The band of the O-H stretch of hydrogen-bonded OH bonded to Si (one mode per cell) at the reacting site after the step O-H* + O-SiMe2(NMe2)* → (O)2SiMe2* + HNMe2 (earlier: SiMe2(NMe2)2 binds at O-H and loses NMe2 as HNMe2) on amorphous SiO2 with 4.1 OH/nm² (1.5 nm² cell) was studied in r2SCAN+rVV10 (remark: such values missed their lab check in r2SCAN+rVV10; one small patch, and a learned potential made the glass; the product may have lower forms), where its harmonic frequency equals 3561 1/cm and its harmonic frequency with H replaced by D equals 2595 1/cm.
Within rev-vdW-DF2, the band of the antisymmetric Si-Cl stretch of Cl bonded to Si (2 modes per cell) at the reacting site after the step SiCl2(g) + Cl* → SiCl3* (at a surface Si atom) on Cl-covered Si(110) (1.3 nm² cell) (remark: the product may have lower forms) is found to have an intensity-weighted band centre (harmonic) of 549 1/cm.